DFT results

[rVV10] NiCuAl4 [C2/m]: N(E) within ~0.2 eV of EF = 0.411 states/eV per atom
[vdW-DF2] InAuAs2 [C2/m], biaxially strained by +1.6% in the (001) plane: N(E) within ~0.2 eV of EF = 0.246 states/eV per atom, average Fermi velocity = 8.405 10⁵ m/s
[MS-B86bl] HfAg3 [P4/nmm]: N(E) within ~0.2 eV of EF = 0.419 states/eV per atom
[r2SCAN] MnPtCoSn [F-43m]: N(E) within ~0.2 eV of EF = 0.168 states/eV per atom, average Fermi velocity = 9.980 10⁵ m/s, electron spin polarization in an energy window around EF = 75.90 %, largest on-site spin moment = 3.978 μB
[HSE06] PtCo2GeSi2 [Amm2]: N(E) within ~0.2 eV of EF = 0.356 states/eV per atom
[rVV10] Pd2MnGa [Fm-3m]: N(E) within ~0.2 eV of EF = 0.513 states/eV per atom, average Fermi velocity = 6.129 10⁵ m/s, electron spin polarization in an energy window around EF = -21.07 %, largest on-site spin moment = 3.785 μB
[r2SCAN] La3Li2Sn2 [Immm], on the lattice of La3Zn2Sn2: N(E) within ~0.2 eV of EF = 0.918 states/eV per atom
[HSE06] PbZn4S3Te2 [I4/mmm]: N(E) within ~0.2 eV of EF = 0.106 states/eV per atom